{"formula": "trigonal Pd2Ge", "sg": "P31m", "xc": "HSE03", "density of states within about 0.4 eV of the Fermi energy [states/eV per atom]": 0.206}
{"formula": "triclinic Ni12P5", "sg": "P-1", "case": "neutral vacant phosphorus site (10-fold site), 34-atom supercell", "xc": "LDA", "remark": "doubtful: the average over energy may be far from the value at the Fermi level itself, and can even change the other way", "density of states within about 0.4 eV of the Fermi energy [states/eV per atom]": 0.546}
{"formula": "tetragonal Ni7Co2Fe2Mn", "sg": "P-4m2", "case": "neutral cobalt-on-iron antisite defect, 48-atom supercell", "xc": "PBEsol", "density of states within about 0.4 eV of the Fermi energy [states/eV per atom]": 0.967, "electron spin polarization in an energy window around EF [%]": -24.77, "net spin magnetisation per cell [Bohr magnetons]": 62.93, "max. atomic spin moment ms [Bohr magnetons]": 3.041}
{"formula": "cubic AuSnTa6", "sg": "Pm-3", "xc": "r2SCAN+SOC", "density of states within about 0.4 eV of the Fermi energy [states/eV per atom]": 1.100}
{"formula": "PtAg3", "sg": "Pm-3m", "case": "Ga substituting for Ag, 1 in 24", "xc": "HSE06", "density of states within about 0.4 eV of the Fermi energy [states/eV per atom]": 0.198}
{"formula": "trigonal Zn3Pd2PtZr3", "sg": "P31m", "case": "indium dopant on a palladium site, substitution level 1/6", "xc": "HSE06", "density of states within about 0.4 eV of the Fermi energy [states/eV per atom]": 0.495}
{"formula": "rhombohedral ZnZr2N", "sg": "R-3m", "case": "hafnium dopant on a zirconium site, substitution level 1/14", "xc": "PBEsol", "density of states within about 0.4 eV of the Fermi energy [states/eV per atom]": 0.492}
{"formula": "cubic AlRu2W", "sg": "Fm-3m", "case": "neutral vacant ruthenium site, 32-atom supercell", "xc": "PBEsol", "density of states within about 0.4 eV of the Fermi energy [states/eV per atom]": 0.868}